## RhBa$_4$O$_6$ (#139), lanthanum-for-barium substitution (6-fold site), 1 in 12
N12 results
average DOS within approximately ±0.4 eV of the Fermi level: 0.329 states/eV per atom

## MoTa$_3$Hf$_4$Ge$_4$ (#6)
GGA-PBEsol results
average DOS within approximately ±0.4 eV of the Fermi level: 0.404 states/eV per atom
energy relative to the composition-weighted average of HfMoGe and HfTaGe in their Pnma forms: -21.46 meV/atom

## Ca2Pt2In3Sn (Cm), Na substituting for Ca (next to 8 In, 3 Pt and 2 Sn), 1 in 8
GGA-PBEsol results
average DOS within approximately ±0.4 eV of the Fermi level: 0.372 states/eV per atom

## Pd$_3$Ge$_4$ (#166), cobalt-for-palladium substitution (next to 7 Ge and 1 Pd), 1 in 12
BEEF-vdW results
average DOS within approximately ±0.4 eV of the Fermi level: 0.398 states/eV per atom

## Ti$_5$Ge$_3$ (#193), silicon-for-germanium substitution, 1 in 12
r2SCAN meta-GGA results
average DOS within approximately ±0.4 eV of the Fermi level: 0.668 states/eV per atom

## Hf$_2$CN (#141), oxygen-for-nitrogen substitution, 1 in 8
HSE06 hybrid DFT results
average DOS within approximately ±0.4 eV of the Fermi level: 0.186 states/eV per atom

## CaLa$_2$CBi (#123)
optB86b-vdW results
average DOS within approximately ±0.4 eV of the Fermi level: 0.549 states/eV per atom

## AgNi$_2$Te$_3$ (#164)
HSE06 hybrid DFT results
average DOS within approximately ±0.4 eV of the Fermi level: 0.178 states/eV per atom

## La$_3$CaTe$_4$ (#65), neutral tellurium vacancy (next to 2 Ca and 4 La), 32-atom cell
HSE06 hybrid DFT results
average DOS within approximately ±0.4 eV of the Fermi level: 0.491 states/eV per atom

## RhCo2Pt (P4/mmm)
optPBE-vdW results
average DOS within approximately ±0.4 eV of the Fermi level: 1.413 states/eV per atom
near-E$_F$ spin polarization: -29.77 %
largest atomic spin magnetic moment: 1.810 μ_B

## Cu$_2$YO$_4$ (#88)
r2SCAN meta-GGA results
average DOS within approximately ±0.4 eV of the Fermi level: 0.235 states/eV per atom
near-E$_F$ spin polarization: 86.74 %
largest atomic spin magnetic moment: 0.322 μ_B

## L12 PdCu3 (Pm-3m), Sn substituting for Pd, 1 in 8
r2SCAN+SOC results
average DOS within approximately ±0.4 eV of the Fermi level: 0.274 states/eV per atom

## V$_2$TiHfO$_8$ (#44), neutral vanadium vacancy (site 1 of 2), 36-atom cell
r2SCAN meta-GGA results
average DOS within approximately ±0.4 eV of the Fermi level: 0.152 states/eV per atom
near-E$_F$ spin polarization: 63.64 %
net spin magnetic moment per cell: 1 μ_B
largest atomic spin magnetic moment: 0.538 μ_B

## Pd$_{12}$Y$_3$La (#123), neutral palladium self-interstitial, 32-atom cell
r2SCAN meta-GGA results
average DOS within approximately ±0.4 eV of the Fermi level: 0.374 states/eV per atom

## fluorite-type PtSn2 (Fm-3m)
TASK results
average DOS within approximately ±0.4 eV of the Fermi level: 0.283 states/eV per atom

## Sr3Ru4Sn4 (I-43m), Pb substituting for Sn, 25% Pb
r2SCAN+rVV10 results
average DOS within approximately ±0.4 eV of the Fermi level: 0.659 states/eV per atom

## Pd$_3$C (#167)
r2SCAN+rVV10 results
average DOS within approximately ±0.4 eV of the Fermi level: 0.386 states/eV per atom

## D024 Pd$_3$Ti (#194)
DFT-LDA results
remark: doubtful: the average over energy may be far from the value at the Fermi level itself, and can even change the other way
average DOS within approximately ±0.4 eV of the Fermi level: 0.501 states/eV per atom

## ZnMn$_3$C$_2$ (#194)
r2SCAN meta-GGA results
average DOS within approximately ±0.4 eV of the Fermi level: 0.421 states/eV per atom
near-E$_F$ spin polarization: -27.53 %
largest atomic spin magnetic moment: 2.713 μ_B

## Ca2Pd4AgSb3 (P-4m2)
GGA-PBEsol results
average DOS within approximately ±0.4 eV of the Fermi level: 0.441 states/eV per atom

## Pt4S3Te5 (P3m1)
optB88-vdW results
average DOS within approximately ±0.4 eV of the Fermi level: 0.359 states/eV per atom

## Al$_3$FeBa (#221), osmium-for-iron substitution, 1 in 7
BEEF-vdW results
average DOS within approximately ±0.4 eV of the Fermi level: 0.392 states/eV per atom

## Cr$_5$V$_3$ (#229), neutral vanadium-on-chromium antisite defect (next to 8 Cr), 32-atom cell
HSE12 results
average DOS within approximately ±0.4 eV of the Fermi level: 0.577 states/eV per atom

## AlAg$_2$ (#189)
GGA-PBEsol results
average DOS within approximately ±0.4 eV of the Fermi level: 0.261 states/eV per atom